r2SCAN+rVV10 predicts that Li substituting for Pt (next to 3 Pt and 3 Te) in Pt2Te3 in C2/m (1 in 12) has a lattice constant a of 6.989 Å, a lattice constant b of 4.032 Å, a lattice constant c of 17.20 Å, a mean distance from the doped site to its 6 nearest neighbours of 2.738 Å and a change in volume per atom of -0.035 %.